First-principles data

Compound & Symmetry & Case & Theory & Enthalpy of formation [eV per atom] & experiment \\
\hline
ordered GeTe$_{0.75}$Se$_{0.25}$ & R3m & - & r²SCAN+rVV10 & -0.1 & - \\
lithium calcium phosphide (LiCaP) & Pnma & - & r2SCAN & -1.2 & - \\
Ta-W compound Ta$_3$W & Immm & - & r2SCAN & -0.1 & - \\
CsTlZnB2O5 & P1 & - & r2SCAN & -2.1 & - \\
potassium gallium sulfide (K$_{13}$Ga$_{19}$S$_{32}$) & P1 & - & r²SCAN+rVV10 & -1.1 & - \\
Pb$_2$InTe$_2$I & Cmcm & - & r²SCAN+rVV10 & -0.5 & - \\
LaAsO4 & I41/amd & - & HSE06 & -2.5 & LaAsO4 (P21/c): formation enthalpy = -1556.9 kJ/mol (298 K) \\
yttrium zirconium silicide (Y$_2$ZrSi$_2$) & P4/mbm & - & r2SCAN & -0.8 & - \\
Mg$_7$Be$_7$Al$_3$Si$_{16}$P$_{31}$ & P1 & - & LAK & -0.4 & - \\
VSbO$_5$ & P4$_1$2$_1$2 & - & r²SCAN+U+rVV10 & -1.9 & - \\
Pd-Ga-Sn compound Pd$_2$GaSn$_3$ & Pcca & - & r2SCAN & -0.3 & - \\
Ni-Os-Pt-Zn compound Ni$_6$OsPt$_8$Zn & I4/mmm & - & r2SCAN & -0.1 & - \\
zinc indium gallium oxide (Zn$_5$InGaO$_8$) & P2/m & - & r2SCAN & -1.8 & - \\
Ge$_3$Te$_2$O$_{12}$ & R-3 & - & HSE06 & -1.2 & - \\
AlSiCN & Pmm2 & - & r2SCAN & -0.9 & - \\
SiBAsO$_6$ & C2 & - & r²SCAN+rVV10 & -2.2 & - \\
Y-Ni-Pd compound Y$_7$NiPd$_2$ & Cmc2$_1$ & - & BEEF-vdW & -0.5 & - \\
calcium titanium nitride (Ca$_4$TiN$_4$) & P-1 & - & HSEsol & -1.3 & - \\
Zr2Ga6H & Fm-3m & no spin & r2SCAN & -0.3 & - \\
manganese chromium zirconium oxide (MnCrZrO$_7$) & P-3 & - & r²SCAN+U+rVV10 & -2.3 & - \\
hafnium molybdenum nitride (Hf$_{12}$Mo$_4$N$_{15}$) & P4/mmm & - & r2SCAN & -1.5 & - \\
lanthanum palladium boride (La$_2$Pd$_6$B) & R-3m & - & r2SCAN & -0.8 & - \\
lithium cadmium indium sulfide (LiCd$_5$InS$_7$) & Pm & - & HSE06+D3 & -0.8 & - \\
Mn5As4 & P-43m & - & r2SCAN & -0.3 & - \\
cobalt iridium boride (Co$_3$IrB$_4$) & Pm & - & r2SCAN & -0.2 & - \\
barium niobium oxide (Ba$_2$NbO$_4$) & I4/mmm & - & r²SCAN+rVV10 & -3.1 & - \\
scandium niobium carbide (Sc$_3$Nb$_6$C$_8$) & P-31m & - & r2SCAN & -0.7 & - \\
Ba$_2$Zn(BO$_3$)$_2$ & R-3m & - & r2SCAN & -2.7 & - \\
Ni-Rh compound NiRh$_3$ & Pmmn & - & r2SCAN & 0.0 & - \\
cadmium aluminum telluride (Cd$_2$Al$_6$Te$_{11}$) & P1 & - & r²SCAN+rVV10 & -0.5 & - \\
DyIn3O6 & Ia-3 & - & r2SCAN & -2.3 & - \\
Cu$_2$SiS$_3$ & P4$_2$/mnm & - & r2SCAN & -0.5 & - \\